Calculated properties

| formula | system | method | remark | core-level Zn 2p3/2 binding-energy shift (relative to the substrate's own line) [eV] |
|---|---|---|---|---|
| bare non-crystalline InGaZnO4 | surface Zn atom (bonded to 3 O, and to O of the adsorbate; 1.3 Å below the adsorbate-free surface's top heavy atom) beside reacted H2O2 (split into HO2 (on Zn) and H (on O)), coverage 0.86 per nm² | PBEsol ΔSCF on r2SCAN+rVV10 geometries | its lab check passed, but had no case like this; one small patch, and a learned potential made the glass; other products may be lower | 0.63 |
| fluorinated wurtzite ZnO(10-10), with 11.9 F per nm² | surface Zn atom (bonded to 3 F and O; 1.4 Å below the surface's top heavy atom; one of 4 alike) | PBEsol ΔSCF on r2SCAN+rVV10 geometries | its lab check passed, but had no case like this; the surface is metastable, as it has a lower form | 0.74 |